N2O* → NO* + N* step on the (0001) facet of Ru precovered with 0.6 p-cymene per nm², 1.59 nm² cell, cymene: p-cymene / optB88-vdW//rev-vdW-DF2 (remark: not checked against measurements) / ΔE_rxn (species adsorbed separately): -2.25 eV
Al(C2H5)F2(a) → AlF2(a) + C2H5(a), RuAl(110), Al/Ru termination / RPBE//rev-vdW-DF2 (remark: this method puts whole depositions too far uphill) / ΔE_rxn (species adsorbed separately): -0.16 eV
reaction Al(Me-amd)(CH3)* → Al(CH3)* + Me-amd* on Co(0001), Me-amd: N,N'-dimethylacetamidinate / optB88-vdW//rev-vdW-DF2 (remark: this method puts whole depositions too far uphill) / ΔE_rxn (species adsorbed separately): 0.28 eV
otherwise adsorbate-free GaP(110), reaction Ga(CH3)2* → GaCH3* + CH3* (decomposition of an adsorbed fragment; the group's CH3 moves to a surface Ga atom that is bonded to its site, and its Ga atom bonds to a surface Ga atom that is bonded to its site) at two bonded surface atoms (Ga-CH3 and P-Ga(CH3)2), lateral cell size 1.25 nm² / RPBE//r2SCAN+rVV10 (remark: not checked against measurements) / reaction energy: 0.14 eV
hydroxylated monoclinic HfO2(-111) surface bearing 2.3 terminal OH and 2.3 bridging OH per nm², reaction O-H* + O-GaMe2* → (O)2GaMe* + CH4 (later ligand exchange; following O-H* + GaMe3 → O-GaMe2* + CH4; the grafted Ga is bonded to one O and one OH of the surface), lateral cell size 1.31 nm² / HSE06-D3(BJ)//r2SCAN+rVV10 (remark: not checked against measurements) / E(separated products) − E(initial state): 0.70 eV / reaction energy to the bound products, pre-desorption: 0.41 eV / desorption energy of the gaseous byproduct: 0.28 eV
reaction SiHCH3* → CH3* + SiH* on Mo/Si-terminated tetragonal MoSi2(110) / RPBE//rev-vdW-DF2 (remark: not checked against measurements) / ΔE_rxn (species adsorbed separately): 0.79 eV
SiH2I2* → SiH2I* + I* over Si-terminated NbSi2(10-12) in the presence of 7.8 CH3 per nm², lateral cell area: 1.53 nm² / r2SCAN+rVV10//rev-vdW-DF2 (remark: not checked against measurements; the surface itself rearranges; an adsorbed state may be short-lived; it may split as it lands; may include a further rebuilding of the surface) / ΔE_rxn (species adsorbed separately): -0.76 eV
AlFI2* → AlFI* + I* on the Al-terminated NiAl(100) surface / r2SCAN+rVV10//rev-vdW-DF2 (remark: this method puts whole depositions too far uphill) / ΔE_rxn (species adsorbed separately): -0.16 eV
the reaction SiCH3* → CH3* + Si* on Co/Si-terminated CoSi2(110) / r2SCAN+rVV10//rev-vdW-DF2 (remark: not checked against measurements) / ΔE_rxn (species adsorbed separately): 0.77 eV
CCHCCCHCHCC* → CHCCCHCHCC* + C* on Rh(100) / optB88-vdW//rev-vdW-DF2 (remark: not checked against measurements) / ΔE_rxn (species adsorbed separately): -0.48 eV
Si3H8* ⟶ SiH3SiH2* + SiH3* on Co/Si-terminated CoSi(100) with a CO areal density of 3.4 per nm², lateral cell area: 1.17 nm² / RPBE//rev-vdW-DF2 (remark: not checked against measurements; it may split as it lands) / ΔE_rxn (species adsorbed separately): -1.46 eV
β-Si3N4(0001) with 6.0 OH and 6.0 NH per nm², etch step (*N)2(*NH)Si(OH) + HF(g) + NH3(g) → (*N)2(*NH)SiF + H2O(g) + NH3(g) (HF replacing OH, with NH3 as the proton's relay), 1.50 nm² cell / HSE06-D3(BJ)//r2SCAN+rVV10 with a ωB97M-V cluster correction (remark: not checked against measurements; the surface is metastable, as it has a lower form) / E(separated products) − E(separated reactants): -0.28 eV / adsorbed product complex energy with respect to the isolated reactants: -1.30 eV / E(both gaseous products desorbed) − E(both adsorbed): 1.01 eV
NiCl2(10-14), ligand transfer Cl* + Sn(acac)2 → acac* + SnCl(acac), which hands acac to a top Ni atom (originally bonded to 5 Cl), 1.44 nm² cell / rev-vdW-DF2//r2SCAN+rVV10 (remark: not checked against measurements) / E_rxn, isolated reactants to isolated products: -0.20 eV
the reaction P(CH3)2* → PCH3* + CH3* on Al/Cu-terminated η2-CuAl(001) (axes b < c < a) / r2SCAN+rVV10//rev-vdW-DF2 (remark: not checked against measurements) / ΔE_rxn (species adsorbed separately): -0.11 eV
hydrogenated a-Si containing 10 atomic percent hydrogen (represented by H12Si108), reaction Si-H + HCl → Si-Cl + H2 of one molecule with one Si-H bond, one 1.49 Å Si–H bond picked for a low transition state, attacked Si bonded to H at 1.49 Å and Si at 2.34, 2.36 and 2.37 Å, leaving H bonded to 1 Si / rev-vdW-DF2 on r2SCAN+rVV10 geometries (remark: the same calculation in r2SCAN+rVV10 missed its lab check on reaction energies; a learned potential made the glass; some cells of the glass have a lower form) / ΔE_rxn (vs. free molecule + empty glass, by-product removed to the gas phase, negative = favourable): -0.08 eV
glassy Nb2O5, reaction Nb-O + HF → Nb-F + H-O of one molecule with one Nb-O bond, a single typical 1.9 Å bond between the attacked Nb (bound to 6 O) and the leaving O (bound to 3 Nb, angles to the bond 106° and 131°) / r2SCAN+rVV10 (remark: this method missed its lab check on reaction energies; a learned potential made the glass; the search is unsure in glasses with a metal; the attacked bond doesn't fully break) / energy change on reaction, starting from the free gas and the gas-free glass (negative when favoured): -0.09 eV